{"formula": "ordered Ge2.5Si1.5C(010) slab", "sg": "Imm2", "case": "7.3 Å thick film", "xc": "hybrid DFT (HSE06)", "remark": "doubtful: it includes the strain energy of another functional's geometry", "surface energy [J/m2]": 1.01}